First-principles data

- rhombohedral Pt₂AgB [R3m, no. 160], (11-20) slab, 6.0 Å film: PBEsol E_surf 1.46 J m-2
- tetragonal BeZnS₂ [P-4m2, no. 115], Cl_S, 1 in 16: r²SCAN+D3(BJ)-ATM energy of substitution 2.47 eV
- trigonal In₂Al₂NP₃ [P3m1, no. 156], Va_In× (next to 3 N and 1 P), 32-atom cell: PBEsol (remark: doubtful: the moment doesn't fit the electron count, so bands are partly filled on this k-mesh) total magnetization of the cell 1.444 Bohr magnetons, maximum local spin moment 0.486 Bohr magnetons
- rhombohedral Ba₂CuZn [R3m, no. 160], (11-20) slab, 8.9 Å film: r2SCAN work function Φ 2.46 eV
- monoclinic CoVS₃ [P2₁/m, no. 11], neutral vanadium on the Co site, 30-atom cell: r²SCAN+rVV10 (remark: doubtful) mean radial displacement of the defect's first coordination shell (positive outward) 0.099 Å, largest displacement magnitude among host-lattice atoms 0.212 Å
- hexagonal GdCuGe [P6₃/mmc, no. 194], (11-20) slab, 6.3 Å film: PBEsol electronic DOS in a window of about ±0.2 eV centered on the Fermi energy 0.827 states/eV per atom, spin polarisation near the Fermi level 5.27 %, maximum local spin moment 7.049 Bohr magnetons
- SrY2Sn9 [P4/mmm], Hf substituting for Y, 1 in 4: GAM (remark: doubtful: it includes the strain energy of another functional's geometry) energy of substitution 2.22 eV
- monoclinic WAl₄ [Cm, no. 8], Sn_W (11-fold site), 1 in 6: PBEsol electronic DOS in a window of about ±0.4 eV centered on the Fermi energy 0.289 states/eV per atom
- triclinic ordered Zn₀.₅Cd₀.₅SnAs₂ [P1, no. 1]: MACE-MPA-0 (machine-learned potential) bulk modulus B0 54 GPa
- B8 AlAs, Ge_As, 1 in 36: r²SCAN+SOC electronic DOS in a window of about ±0.4 eV centered on the Fermi energy 0.209 states/eV per atom
- MnCoPtGa [F-43m], (110) surface, 6.3 Å film: LDA (remark: doubtful: it includes the strain energy of another functional's geometry) E_surf 2.28 J m-2
- CuZrI6 [C2], neutral I vacancy (next to 1 Zr), 32-atom cell: LDA (remark: doubtful: the moment doesn't fit the electron count, so bands are partly filled on this k-mesh) total magnetization of the cell 2.862 Bohr magnetons, maximum local spin moment 0.257 Bohr magnetons
- tetragonal TaMoN [P4/nmm, no. 129], Ag_Mo, 12.5% Ag: LDA electronic DOS in a window of about ±0.4 eV centered on the Fermi energy 0.393 states/eV per atom
- monoclinic TiGeTe₆ [C2/m, no. 12]: PET-OMat-S+D3(BJ) (machine-learned potential) bulk modulus B0 28 GPa
- monoclinic Hf₃VS₄Se₄ [Pm, no. 6], ultrathin sheet, 2 layers: r²SCAN+D3(BJ) mean nearest-neighbor separation 2.522 Å, out-of-plane distance between the outermost atoms 9.186 Å, mean spacing of neighbouring layers 6.022 Å
- orthorhombic CuTa₂O₆ [Imm2, no. 44], (100) slab, 8.5 Å film: HSEsol (remark: doubtful: it includes the strain energy of another functional's geometry) E_surf 1.18 J m-2
- cubic MnIr₃ [Pm-3m, no. 221]: r²SCAN+SOC electronic DOS in a window of about ±0.2 eV centered on the Fermi energy 1.093 states/eV per atom, maximum local spin moment 3.302 Bohr magnetons, largest absolute orbital contribution to an atom's magnetic moment 0.136 Bohr magnetons
- monoclinic Y₄AgSeS₂ [P2/m, no. 10], Se_S× (site 1 of 2), 32-atom cell: SOGGA11 electronic DOS in a window of about ±0.4 eV centered on the Fermi energy 0.537 states/eV per atom
- rhombohedral Cr₅Al₈ [R3m, no. 160]: r2SCAN (remark: doubtful) ΔEf -0.05 eV per atom; vs experimental value: formation enthalpy -0.157 eV/atom (γ2)
- ScNbB3 [Cmcm], (001) surface, 10.9 Å film: r²SCAN+D3(BJ) (remark: doubtful: it includes the strain energy of another functional's geometry) E_surf 3.74 J m-2
- LaAlGe, (110)-oriented film, about 8 Å thick, with In for the outermost Al: PBEsol mean nearest-neighbor separation 2.700 Å, out-of-plane distance between the outermost atoms 6.334 Å, nearest-neighbor distance between a substituted site and the rest of the film 2.681 Å
- tetragonal NpS₂ [P4/nmm, no. 129], (001) slab, 14.9 Å film: PET-OMat-S (machine-learned potential) E_surf 0.52 J m-2
- orthorhombic Ba₄AgAuO₆ [Cmcm, no. 63], S_O (site 3 of 3), 1 in 12: r2SCAN a 13.41 Å, lattice parameter b 5.963 Å, lattice parameter c 11.54 Å, d_avg (doped site to nearest atom) 2.320 Å, atomic volume change ΔΩ/Ω0 4.771 %
- tetragonal ordered Pd₂ZnSn₀.₅Ge₀.₅ [P4/mmm, no. 123], Va_Zn× (8-fold site), 32-atom cell, from the pure elements: PET-OMat-S (machine-learned potential) formation energy 0.86 eV
- rhombohedral AcFBrI [R3m, no. 160], ultrathin sheet, 3 layers: TASK (remark: doubtful) electron affinity χ 1.78 eV
- tetragonal Ca₉In₄ [I4/m, no. 87], (101) slab, 14.7 Å film: r2SCAN electronic DOS in a window of about ±0.2 eV centered on the Fermi energy 0.678 states/eV per atom
- trigonal LaAu₂ZnGa₂ [P-3m1, no. 164]: HSE06 electronic DOS in a window of about ±0.2 eV centered on the Fermi energy 0.383 states/eV per atom
- orthorhombic Mg₂C₃ [Pnnm, no. 58], Na_Mg, 1 in 16: r2SCAN (remark: doubtful: the moment doesn't fit the electron count, so bands are partly filled on this k-mesh) total magnetization of the cell 0.778 Bohr magnetons, maximum local spin moment 0.049 Bohr magnetons
- Zr3CP [Cmcm]: PET-MAD-S 1.6 (machine-learned potential) lowest optical-branch frequency at the BZ center (negative for an imaginary mode) 117.6 cm^-1
- BiSBr [P21/m], sheet, 1 layer: HISS electron affinity χ 4.78 eV
- monoclinic Pb₅Sn₂Se₂Te₅ [Cm, no. 8], Bi_Pb (site 2 of 5), 1 in 15: r2SCAN a 7.800 Å, lattice parameter b 4.497 Å, lattice parameter c 26.10 Å, mean distance between the dopant and its 6 nearest neighbours 3.192 Å, atomic volume change ΔΩ/Ω0 -0.118 %
- tetragonal MgAu₅Cu₄ [P4/mmm, no. 123]: HSE06 (remark: doubtful: it includes the strain energy of another functional's geometry) ΔEf -0.18 eV per atom